Calculated properties

Within r2SCAN+rVV10, the etch step (*Si)2(*SiH)SiH + F(g) → (*Si)2(*SiH)Si• + HF(g) (F• taking H) on Si(100)-(2×1), with one H on each dimer atom (1.18 nm² cell) (remark: not checked against measurements) is found to have a ΔEr from isolated reactants to desorbed products of -2.51 eV, an energy of the adsorbed products relative to the separated reactants, before desorption of -2.69 eV and a desorption energy of the volatile product of 0.18 eV.